Computed values

crystal	symmetry	method	average Pd Bader charge [e]	average C Bader charge [e]	average N Bader charge [e]	average H Bader charge [e]	average Cl Bader charge [e]
triclinic C22H30Cl4N8Pd	P-1, triclinic	r2SCAN+rVV10	0.65	0.42	-1.34	0.10	-0.57